DFT results

formula  space group  system  experiment  functional  remark  result
Mg1 Pb2 S2 Se1  P-3m1  -  -  RPBE  -  electron effective mass 0.27 m_e
cobalt monogermanide  P6<sub>3</sub>/mmc  -  CoGe (Ni3Sn4 type, C2/m): density = 8.24 g/cm³ (pycnometric)  DFT (PBEsol)  -  density 6.850 g/cm³; mean distance to the nearest neighbour 2.296 Å; lattice constant a 4.005 Å; lattice constant c 4.592 Å; shortest distance from Co to another atom 2.296 Å
Co2 Fe3  P4/mmm  -  -  DFT (PBE)  -  density 8.237 g/cm³; mean distance to the nearest neighbour 2.460 Å; lattice constant a 2.840 Å; lattice constant c 14.26 Å; mean distance from the Co site to its 12 nearest neighbours 2.588 Å
CdGe2Cl6  P-3m1  -  -  optB88-vdW  -  formation energy -1.14 eV/atom
Al1 As1 In3 P3  R3m  -  -  DFT-LDA  doubtful: it includes the strain energy of another functional's geometry  formation energy -0.28 eV/atom
GdTaO4  P2/c  -  -  HSE03  -  largest spin moment on one atom 6.885 μB
Ge1 Si3  P3m1  -  -  DFT (PBEsol)  -  volume 20.7 Å³/atom
wurtzite SiGe  P63mc  -  Si0.5Ge0.5 (alloy, amorphous): optical gap = 1.45 eV (film, hydrogenated a-Si,Ge:H, about 50 at.% Ge, glow discharge, Tauc plot)  PBE0@PBE  -  theoretical band gap 1.59 eV
Cd5 Ge3 H1  I4/mcm  -  -  PET-OMAD-S (machine-learned potential)  without LO-TO splitting  highest zone-center phonon 517 cm-1
Ge4 Ni2 Pd1 Ru1  Pm  -  -  MACE-MPA-0 (machine-learned potential)  -  lowest optical phonon at the zone centre (negative if imaginary) 87.36 cm⁻¹
In2 N7 Sc5  I4/mmm  -  -  PET-OMat-S (machine-learned potential)  -  shear modulus (Hill average) 123.7 GPa; Young's modulus (Hill average) 302.4 GPa; elastic constant C11 376.3 GPa; elastic constant C12 67.14 GPa; elastic constant C13 112.9 GPa; elastic constant C33 298.3 GPa
Mo3 S4 Se4 Ta1  P3m1  +2% equibiaxial strain in (0001), other strain components zero  -  rev-vdW-DF2  -  theoretical band gap 0.00 eV
ZrSi2O6  C222  -4.5% biaxial strain in the (100) plane  -  rigid-ion Morse (force field)  -  volume 16.9 Å³/atom
BaCoOSe  Cmcm  +2.4% biaxial strain in the (001) plane  -  PET-OMat-S (machine-learned potential)  -  energy relative to the unstrained cell 8.361 meV/atom; mean in-plane stress, positive in tension 2.400 GPa
C1 Hf1 N4 Zr4  Imm2  -  -  PET-OMAD-S (machine-learned potential)  -  shear modulus (Hill average) 141.0 GPa; Young's modulus (Hill average) 352.2 GPa; Poisson's ratio (Hill average) 0.249; longitudinal speed of sound in a polycrystal 7.026 km/s; transverse speed of sound in a polycrystal 4.064 km/s; elastic Debye temperature 588.4 K
Hf4 S7 Se1  R3m  -  -  DFT (PBE)  -  volume 23.8 Å³/atom
TiTaC2  R-3m  -  -  DFT (PBEsol)  -  volume 10.5 Å³/atom
ScInAlN3  I4mm  +1.5% biaxial strain in the (001) plane, other dimensions held  -  DFT (PBEsol)  -  mean distance to the nearest neighbour 2.075 Å; shortest distance from N to its first shell of neighbours 2.030 Å; longest distance from N to its first shell of neighbours 2.436 Å
RuCoSi4  P4/mmm  at 16 GPa  -  PET-OMat-S (machine-learned potential)  -  volume 12.9 Å³/atom
S1 Se1 Sn2  Amm2  -  -  rev-vdW-DF2  -  volume 25.5 Å³/atom
Ga2 N5 Sc2 Y1  Imm2  uniaxial strain ε = -1.6% along [001]  -  DFT-LDA  -  theoretical smallest direct gap 0.975 eV
Ge11 Sn5  Pm  +1.6% equibiaxial strain in (001)  -  GFN1-xTB (tight binding)  -  volume 27.4 Å³/atom
Cu3 Mg3 Sb4  P-43m  -  -  PET-OMAD-S (machine-learned potential)  without LO-TO splitting  highest zone-center phonon 233 cm-1
InNaO  P4/mmm  -  -  SevenNet-0 (machine-learned potential)  -  bulk modulus 43 GPa